Calculated properties

Fe9Al2Zn (P-3m1)
functional: DFT (PBEsol)
elastic constant C13: 76.76 GPa
elastic constant C33: 356.2 GPa
elastic constant C44: 52.89 GPa
largest spin moment on one atom: 2.321 μB
Poisson's ratio (Hill average): 0.355
longitudinal speed of sound in a polycrystal: 5.721 km/s

Ni4In2SnSb (Pm), at the lattice parameters of Cu4In2SnSb
functional: PBEsol+DMFT
calculated band gap: 0.00 eV

Hg7Se5Te2 (R3m), biaxially strained by +1.5% in the (0001) plane
functional: Stillinger-Weber (force field)
energy relative to the unstrained cell: 3.176 meV/atom
mean in-plane stress, positive in tension: 1.139 GPa

Mn2Hg3Se2Te3 (C2/m)
functional: HSE06 hybrid DFT
largest spin moment on one atom: 3.994 μB

CoAlGe (Pnma)
functional: optPBE-vdW
remark: doubtful: it includes the strain energy of another functional's geometry
formation energy: -0.28 eV/atom

Cd4Zn2S3Te3 (Cm)
functional: evGW0@r2SCAN
calculated smallest direct gap: 1.244 eV

TiNb4Mo (F-43m), at the lattice parameters of TiV4Mo
functional: r2SCAN meta-GGA
Poisson's ratio (Hill average): 0.406
longitudinal speed of sound in a polycrystal: 6.976 km/s
transverse speed of sound in a polycrystal: 2.771 km/s
elastic Debye temperature: 384.6 K

SnC2N2Se2 (P-1), at the lattice parameters of SnC2N2S2
functional: r2SCAN+rVV10
calculated smallest direct gap: 2.345 eV

Cu6SnO8 (Fm-3m), at 1.5 GPa
functional: DFT (PBEsol)
calculated band gap: 0.00 eV

stannite Cu2ZnSiS4, biaxially strained by +1.6% in the (110) plane
functional: revTPSS
calculated smallest direct gap: 1.257 eV
experiment: unstrained Cu2ZnSiS4 (wurtz-stannite, Pmn21): smallest direct gap = 3.48 eV (single crystal, E parallel to c, extrapolated to 0 K, piezoreflectance)

half-Heusler ScAuSn
functional: PET-MAD-S 1.6 (machine-learned potential)
formation energy: -0.84 eV/atom

CaNiBr6 (R-3)
functional: DFT (PBEsol)
remark: without LO-TO splitting
highest zone-center phonon frequency: 270 cm-1

C6H6F8O6 (C2/c), at 1 GPa
functional: DD-r2SCANH
calculated band gap: 9.63 eV

PuSi3 (Pm-3m)
functional: MACE-MPA-0 (machine-learned potential)
remark: not the ground state
longitudinal speed of sound in a polycrystal: 4.805 km/s
transverse speed of sound in a polycrystal: 3.094 km/s
elastic Debye temperature: 398.4 K

InSnSe (R-3m)
functional: SevenNet-l3i5+D3(BJ) (machine-learned potential)
lowest optical phonon at the zone centre (negative if imaginary): 26.22 cm⁻¹

Zr3Ir2RhAl3 (P-62m)
functional: DFT (PBEsol)
formation energy: -0.91 eV/atom